First-principles data

Within PW6B95-D3(BJ)//ωB97X-D3(BJ), the entrance complex for the W(CH₂)(CH₃)₅ + OH abstraction channel of the gas-phase O + W(CH₃)₆ reaction (triplet electronic state) (remark: not checked against measurements) is found to have an enthalpy minus the summed enthalpies of the isolated reactants, all at 298 K of -6.0 kJ mol⁻¹.

Within r²SCAN-D4//ωB97X-D3(BJ), the reactant complex of the gas-phase ligand exchange Ta(CH3)2I3 + Al(CH3)3 → Ta(CH3)3I2 + Al(CH3)2I (singlet) (remark: not checked against measurements) is found to have an enthalpy minus the summed enthalpies of the isolated reactants, all at 298 K of -27.6 kJ mol⁻¹.

Within PW6B95-D3(BJ)//ωB97X-D3(BJ), the reactant complex (RC) for the ligand-exchange reaction Ti(C₂H₅)Cl₃ + Zn(C₂H₅)₂ → Ti(C₂H₅)₂Cl₂ + Zn(C₂H₅)Cl in the gas phase (2S+1 = 1) (remark: not checked against measurements) is found to have an enthalpy minus the summed enthalpies of the isolated reactants, all at 298 K of -13.2 kJ mol⁻¹.

Within PW6B95-D3(BJ)//ωB97X-D3(BJ), the reactant complex of the gas-phase oxidative addition Ir(C2H4)(acac) + HI → IrH(C2H4)(acac)I (singlet; acac: acetylacetonate) (remark: not checked against measurements) is found to have an enthalpy minus the summed enthalpies of the isolated reactants, all at 298 K of -112.0 kJ mol⁻¹.

the reactant complex for gas-phase oxidative addition of CH₃OH to NiCl₂ to give NiH(CH₃O)Cl₂ (triplet electronic state) was studied in r²SCAN-D4//ωB97X-D3(BJ) (remark: not checked against measurements), where its enthalpy minus the summed enthalpies of the isolated reactants, all at 298 K equals -89.9 kJ mol⁻¹.

Within PW6B95-D3(BJ)//ωB97X-D3(BJ), the gas-phase adduct of Ta(NH₂)Cl₄ with NH₃ preceding protonolysis to Ta(NH₂)₂Cl₃ and HCl (2S+1 = 1) (remark: not checked against measurements) is found to have an enthalpy minus the summed enthalpies of the isolated reactants, all at 298 K of -91.1 kJ mol⁻¹.

Within ωB97M-V//ωB97X-D3(BJ), the gas-phase adduct of YCl₃ with HI preceding protonolysis to YCl₂I and HCl (2S+1 = 1) (remark: not checked against measurements) is found to have an enthalpy minus the summed enthalpies of the isolated reactants, all at 298 K of -52.2 kJ mol⁻¹.

Within PW6B95-D3(BJ)//ωB97X-D3(BJ), the reactant complex of the gas-phase abstraction Ru(PhEt)(chd) + F → Ru(cyclo[CH2CHCHCHCHCH])(PhEt) + HF (doublet; PhEt: ethylbenzene, chd: 1,3-cyclohexadiene) (remark: not checked against measurements) is found to have an enthalpy minus the summed enthalpies of the isolated reactants, all at 298 K of -241.0 kJ mol⁻¹.

Within PBE0-D3(BJ)//ωB97X-D3(BJ), the post-reactive complex in the gas-phase reaction of RuF₅ with H₂O₂ to give Ru(OOH)F₄ and HF (spin multiplicity 4) (remark: not checked against measurements) is found to have an enthalpy minus the summed enthalpies of the isolated reactants, all at 298 K of -116.2 kJ mol⁻¹.

the post-abstraction complex for WO₂Cl₂ + SiCl₃ → WO₂Cl + SiCl₄ (gas phase) (doublet spin state) was studied in PW6B95-D3(BJ)//ωB97X-D3(BJ) (remark: not checked against measurements; strong spin-orbit coupling is left out), where its enthalpy minus the summed enthalpies of the isolated reactants, all at 298 K equals -23.1 kJ mol⁻¹.

the gas-phase BBr₃ + Al(CH₃)₂Cl ligand-exchange product complex before dissociation into BBr₂Cl and Al(CH₃)₂Br (2S+1 = 1) was studied in PBE0-D3(BJ)//ωB97X-D3(BJ) (remark: not checked against measurements), where its enthalpy minus the summed enthalpies of the isolated reactants, all at 298 K equals -51.2 kJ mol⁻¹.

Within ωB97M-V//ωB97X-D3(BJ), the reactant complex (RC) for the ligand-exchange reaction CoCl₂ + Zn(C₂H₅)₂ → Co(C₂H₅)Cl + Zn(C₂H₅)Cl in the gas phase (spin multiplicity 4) (remark: not checked against measurements) is found to have an enthalpy minus the summed enthalpies of the isolated reactants, all at 298 K of -41.9 kJ mol⁻¹.

Within PW6B95-D3(BJ)//ωB97X-D3(BJ), the gas-phase adduct of Ti(NH₂)₃F with NH₃ preceding protonolysis to Ti(NH₂)₄ and HF (2S+1 = 1) (remark: not checked against measurements) is found to have an enthalpy minus the summed enthalpies of the isolated reactants, all at 298 K of -33.7 kJ mol⁻¹.

Within PBE0-D3(BJ)//ωB97X-D3(BJ), the product complex of the gas-phase ligand exchange Pt(acac)2 + AlI3 → Pt(acac)I + Al(acac)I2 (singlet; acac: acetylacetonate) (remark: not checked against measurements) is found to have an enthalpy minus the summed enthalpies of the isolated reactants, all at 298 K of -212.5 kJ mol⁻¹.

Within PW6B95-D3(BJ)//ωB97X-D3(BJ), the product complex of the gas-phase protolysis Ru(CH3)Cp(CO)2 + HCl → Ru(CH3)Cl(CO)2 + CpH (2S+1 = 1) (remark: not checked against measurements) is found to have an enthalpy minus the summed enthalpies of the isolated reactants, all at 298 K of 39.3 kJ mol⁻¹.

Within ωB97M-V//ωB97X-D3(BJ), the product complex of the gas-phase protolysis Ni(EtCp)2 + HCl → Ni(EtCp)Cl + EtCpH (triplet; EtCpH: 1-ethylcyclopentadiene) (remark: not checked against measurements) is found to have an enthalpy minus the summed enthalpies of the isolated reactants, all at 298 K of -37.4 kJ mol⁻¹.